Calculations on Ag$_{4}$MnTe$_{4}$ (space group I$\bar{4}$2m, #121) with r²SCAN+rVV10 (remark: metallic, and in good metals electrons carry most of the heat) yield a bulk over shear modulus of 5.94, a longitudinal sound speed of 2.91 km/s, a transverse sound speed of 1.08 km/s, a mean sound speed of 1.23 km/s, a Debye temperature of 120 K and a minimum lattice thermal conductivity of 0.30 W/(m K).

Calculations on TiRuSi (space group Pnma, #62) with DFT-r2SCAN (remark: metallic, and in good metals electrons carry most of the heat) yield a bulk over shear modulus of 2.42, a longitudinal sound speed of 6.79 km/s, a transverse sound speed of 3.50 km/s, a mean sound speed of 3.92 km/s, a Debye temperature of 480 K and a minimum lattice thermal conductivity of 1.3 W/(m K).

With r²SCAN+rVV10, we obtain for Sr$_{3}$La$_{3}$YTe$_{8}$ (space group R$\bar{3}$m, #166) (remark: metallic, and in good metals electrons carry most of the heat) a bulk over shear modulus of 1.77, a longitudinal sound speed of 3.63 km/s, a transverse sound speed of 2.06 km/s, a mean sound speed of 2.29 km/s, a Debye temperature of 205 K and a minimum lattice thermal conductivity of 0.39 W/(m K).

With r²SCAN+rVV10, we obtain for C11H18EuI2N4O3 (space group P-1) a bulk over shear modulus of 2.54, a longitudinal sound speed of 3.00 km/s, a transverse sound speed of 1.52 km/s, a mean sound speed of 1.71 km/s, a Debye temperature of 226 K and a minimum lattice thermal conductivity of 0.67 W/(m K).